Simulation summary

Within r2SCAN, Ag3In2(PO4)3 (C2/c, no. 15) is found to have an average Bader charge of Ag of 0.74 e, an average Bader charge of In of 2.10 e, an average Bader charge of P of 3.87 e and an average Bader charge of O of -1.50 e.

Within r2SCAN, Ti4Sn2CN (P-3m1) is found to have a real permittivity ε′ at 633 nm of 4.1 and an imaginary dielectric function ε2(633 nm) of 19.

Within r²SCAN with spin–orbit coupling, CaPd(BO3)2 (R-3) is found to have a valence-band spin splitting of 0.00 meV, a valence-band linear Rashba/Dresselhaus spin-splitting coefficient of 0.00 eV Å, a CB spin splitting of 0.00 meV and a linear spin-splitting coefficient of the conduction band of 0.00 eV Å.

AgAu3Ga (P21/m, no. 11) was studied in r2SCAN, where its volume-normalized absorption cross section of a small nanosphere in water (400–700 nm) equals 21 μm²/μm³ and its volume-normalized absorption cross section of a small nanosphere in water (700–1350 nm) equals 2.6 μm²/μm³.

Ti3PN (Cmcm, no. 63) was studied in r2SCAN, where its unscreened Drude plasma frequency ħω_p equals 3.06 eV, its minimum principal-axis bare plasma energy ħω_p,min equals 2.25 eV, its lowest volume plasmon energy Ep equals 7.25 eV, its −ε1/ε2 at 633 nm equals 0.10, its fraction of incident sunlight absorbed by an opaque specimen equals 42 % and its daylight transmission at 10 nm thickness equals 24 %.

Pd3InAl (P21/m) was studied in r2SCAN, where its average Bader charge of Pd equals -0.84 e, its average Bader charge of In equals 0.71 e and its average Bader charge of Al equals 1.81 e.

Within r2SCAN, WMn4Al3 (P4/mmm, no. 123) is found to have a real permittivity ε′ at 633 nm of 4.3 and an imaginary dielectric function ε2(633 nm) of 24.

Cu2InGaSe4 (I-4, no. 82) was studied in r²SCAN shifted to the HSE06 gap, where its RI at 589 nm (polarization ⊥ c) equals 3.20 and its refractive index for 589 nm light polarised parallel to the c-axis equals 3.15.

Sc3ZnAl3Ge2 (P-62m, no. 189) was studied in r2SCAN, where its average Bader charge of Sc equals 1.46 e, its average Bader charge of Zn equals -2.08 e, its average Bader charge of Al equals 0.82 e and its average Bader charge of Ge equals -2.39 e.

Within r2SCAN, La2Ni6AlSi (C2/m, no. 12) is found to have an interband contribution to ε2 at 0.5 eV of 71, an interband contribution to ε2 at 0.75 eV of 52, an interband contribution to ε2 at 1 eV of 40, an interband contribution to ε2 at 1.25 eV of 38, an interband contribution to ε2 at 1.5 eV of 31 and an interband contribution to ε2 at 2 eV of 18.

Within r²SCAN+U, MnPdRuO6 (C2/c, no. 15) is found to have an absolute value of the nuclear quadrupole coupling constant of ruthenium of 28.5 MHz and a highest NQR transition frequency for Ru of 7.85 MHz.

Within r2SCAN, YTi2Ga2 (I4/mmm) is found to have an average atomic basin volume of yttrium from Bader analysis of 16.6 Å^3, an average atomic basin volume of titanium from Bader analysis of 14.8 Å^3 and an average atomic basin volume of gallium from Bader analysis of 26.1 Å^3.

Within r2SCAN, Ta4GaGeC2 (P-6m2, no. 187) is found to have a nearest-neighbour Ta–C distance of 2.19 angstrom, a nearest-neighbour Ta–Ge distance of 2.69 angstrom and a nearest-neighbour Ta–Ga distance of 2.80 angstrom.

Fr2ZnSe2 (Ibam) was studied in HSE06, where its calculated smallest direct gap equals 2.85 eV, its calculated band gap with SOC equals 2.62 eV and its calculated minimum direct band gap with spin-orbit coupling equals 2.69 eV.

Ba2HoInS5 (Cmc21, no. 36) was studied in HSE06 (remark: 4f levels left out), where its calculated band gap Eg equals 2.73 eV.

Within r2SCAN, YNi2P2 (P4/nmm, no. 129) is found to have an average Bader charge of Y of 1.77 e, an average Bader charge of Ni of -0.13 e and an average Bader charge of P of -0.76 e.